[r2SCAN+rVV10] CrCo3 [P4/mmm, no. 123], Zn dopant on a Co site (Zn_Co) (next to 8 Co and 4 Cr), 1 in 24 (remark: doubtful): near-Fermi-level density of states (DOS, window half-width ≈ 0.4 eV) = 0.862 states/eV per atom, spin polarization around the Fermi energy = -38.16 %, net spin magnetic moment per cell = 37.84 μ_B, largest on-site spin moment = 2.535 μ_B
[r2SCAN+rVV10] Ta5Ru6Ni [Immm, no. 71], neutral vacancy on the Ru sublattice (V_Ru) (next to 1 Ni, 5 Ru and 7 Ta), 24-atom cell: near-Fermi-level density of states (DOS, window half-width ≈ 0.4 eV) = 0.547 states/eV per atom
[HISS] Sr2Pt3AgGe4 [C222, no. 21], Al dopant on a Ge site (Al_Ge) (site 3 of 3), 1 in 12: near-Fermi-level density of states (DOS, window half-width ≈ 0.4 eV) = 0.347 states/eV per atom
[HSE06 hybrid DFT] Mn4FeNi5 [C2/m], neutral Mn vacancy (next to 2 Fe, 4 Mn and 8 Ni), 30-atom cell: near-Fermi-level density of states (DOS, window half-width ≈ 0.4 eV) = 0.143 states/eV per atom, spin polarization around the Fermi energy = 58.08 %, net spin magnetic moment per cell = 69 μ_B, largest on-site spin moment = 4.038 μ_B
[SG4] WP2 [Cmc21], Co substituting for W, 1 in 12: near-Fermi-level density of states (DOS, window half-width ≈ 0.4 eV) = 0.249 states/eV per atom
[rVV10] Hf3S2Se3Te [Cm, no. 8], neutral Te-on-S antisite defect (Te_S) (site 2 of 2), 27-atom cell: near-Fermi-level density of states (DOS, window half-width ≈ 0.4 eV) = 0.153 states/eV per atom
[HISS] delta-Pd2Al3, W dopant on an Al site (W_Al) (6-fold site), 3.7% W: near-Fermi-level density of states (DOS, window half-width ≈ 0.4 eV) = 0.211 states/eV per atom
[r2SCAN meta-GGA] Mn2AlB2 MAB phase, Ge dopant on an Al site (Ge_Al), 1 in 5: near-Fermi-level density of states (DOS, window half-width ≈ 0.4 eV) = 0.439 states/eV per atom
[HSE03] Mo3NiB3 [Cmcm]: near-Fermi-level density of states (DOS, window half-width ≈ 0.4 eV) = 0.296 states/eV per atom
[GGA-PBEsol] Co3PdNi4 [R3m, no. 160], Cu dopant on a Ni site (Cu_Ni) (site 2 of 4), 25% Cu: near-Fermi-level density of states (DOS, window half-width ≈ 0.4 eV) = 1.123 states/eV per atom, spin polarization around the Fermi energy = -60.74 %, net spin magnetic moment per cell = 7.051 μ_B, largest on-site spin moment = 1.808 μ_B
[r2SCAN meta-GGA] Pd6Ag2Cu3 [R-3m, no. 166], Pt dopant on a Pd site (Pt_Pd) (next to 6 Cu and 6 Pd), 5.56% Pt: near-Fermi-level density of states (DOS, window half-width ≈ 0.4 eV) = 0.693 states/eV per atom
[GGA-PBEsol] ZrZn3 [P63/mmc, no. 194], Nb dopant on a Zr site (Nb_Zr), 1 in 6: near-Fermi-level density of states (DOS, window half-width ≈ 0.4 eV) = 0.395 states/eV per atom
[GGA-PBEsol] MoMnFeGa [F-43m, no. 216]: near-Fermi-level density of states (DOS, window half-width ≈ 0.4 eV) = 0.588 states/eV per atom
[BLYP] δ′-Ti2N [I41/amd, no. 141]: near-Fermi-level density of states (DOS, window half-width ≈ 0.4 eV) = 0.510 states/eV per atom
[MS-PBEl] Rb2LiVF6 [Fm-3m, no. 225] (remark: doubtful: the average over energy may be far from the value at the Fermi level itself, and can even change the other way): near-Fermi-level density of states (DOS, window half-width ≈ 0.4 eV) = 0.418 states/eV per atom
[GGA-PBEsol] VB3 [C2/m, no. 12], Al dopant on a B site (Al_B) (4-fold site), 1 in 18: near-Fermi-level density of states (DOS, window half-width ≈ 0.4 eV) = 0.218 states/eV per atom
[GGA-PBEsol] Pd7Ag5 [Pmm2], Li substituting for Pd (site 1 of 5), 1 in 21: near-Fermi-level density of states (DOS, window half-width ≈ 0.4 eV) = 0.750 states/eV per atom
[r2SCAN meta-GGA] La6InPbGe [P-6, no. 174]: near-Fermi-level density of states (DOS, window half-width ≈ 0.4 eV) = 1.145 states/eV per atom, E_mix (ref. La6InGe2 and La6InPb2, both P-62m) = 1.332 meV atom⁻¹
[HSE06 hybrid DFT] PdAl [P213] (remark: doubtful): near-Fermi-level density of states (DOS, window half-width ≈ 0.4 eV) = 0.184 states/eV per atom
[GGA-PBEsol] α-Cu3V2O8, Bi dopant on a Cu site (Bi_Cu) (4-fold site), 1 in 6: near-Fermi-level density of states (DOS, window half-width ≈ 0.4 eV) = 0.251 states/eV per atom, spin polarization around the Fermi energy = -39.19 %, net spin magnetic moment per cell = 3.982 μ_B, largest on-site spin moment = 0.536 μ_B
[HSE06 hybrid DFT] CuNiIrS4 [Imma], neutral Cu vacancy, 28-atom cell: near-Fermi-level density of states (DOS, window half-width ≈ 0.4 eV) = 0.338 states/eV per atom
[r2SCAN+SOC] Nb4WGe3 [C2/c, no. 15], neutral vacancy on the W sublattice (V_W), 32-atom cell: near-Fermi-level density of states (DOS, window half-width ≈ 0.4 eV) = 0.557 states/eV per atom
[r2SCAN+rVV10] rhombohedral Sb [R-3m, no. 166], Fe substitutional (Fe_Sb), 1 in 32: near-Fermi-level density of states (DOS, window half-width ≈ 0.4 eV) = 0.311 states/eV per atom
[HSE06 hybrid DFT] Ba3Ga5 [P63/mmc, no. 194], La dopant on a Ba site (La_Ba) (18-fold site), 1 in 12: near-Fermi-level density of states (DOS, window half-width ≈ 0.4 eV) = 0.339 states/eV per atom